HSE06 predicts that Al2MnLa2SrO9 (space group I4/mmm) has a net magnetic moment μ of 0.0 μB/atom. r²SCAN predicts that ScGe (space group Cmcm) has a bulk modulus of 97 GPa. r²SCAN predicts that the (111) surface of ZrFeCo4Al2 (space group P4/mmm) has an E_vac − E_F of 4.2 eV. r²SCAN gives InZn2Co (space group P42/mnm) a highest magnetic moment on any atom of 1.20 μ_B, a J_s of 0.17 T, a Fermi-level spin polarization magnitude of 96 % and an energy change from FM to the most stable non-FM ordering of 39 meV per magnetic atom. r²SCAN gives CsNi3Ag5 (space group P4/nmm) (remark: the magnetic order is undecided) a highest magnetic moment on any atom of 0.81 μ_B, a J_s of 0.14 T, a Fermi-level spin polarization magnitude of 40 % and an energy change from FM to the most stable non-FM ordering of 0.0 meV per magnetic atom. r²SCAN predicts that CuBS2 (space group Pmc21) has a net magnetic moment μ of 0.0 μB/atom. r2SCAN+U gives MgCrF7 (space group Imma) a D_calc of 2.81 g cm⁻³ and an energy relative to competing phases of 25 meV/atom. r²SCAN predicts that CrTiB4 (space group R-3m) has a mean atomic volume of 8 Å3/atom. diffusion Monte Carlo on cohesion (with LDA's fixed nodes, against r2SCAN) gives P2ON2F2 (space group Fdd2) a ΔE_coh (DMC − DFT) of 0.00 eV per atom. HSE06 predicts that LaSbO3 (space group Pnma) has a net magnetic moment μ of 0.0 μB/atom. the RPA on the volume (on r2SCAN's orbitals) predicts that NiV2H6 (space group I4/mmm) has a V_RPA of 6.30 Å3/atom. r2SCAN+rVV10 gives GeTeSe4 (space group P21/m) a mean atomic volume of 28 Å3/atom. r²SCAN gives the (0 0 1) surface plane of MnTiH (space group P4/mmm) a surface energy of 1.7 J/m². r²SCAN gives CoFeLu2C2 (space group P42/mcm) a mean atomic volume of 15 Å3/atom. r2SCAN+rVV10 predicts that the (1 1 1) surface plane of nitrogen dioxide (NO2) (space group P21/m) has a surface energy of 0.2 J/m². r²SCAN gives ordered Mg0.75Zn0.25O (space group Pm-3m) a theoretical E_g of 3.0 eV.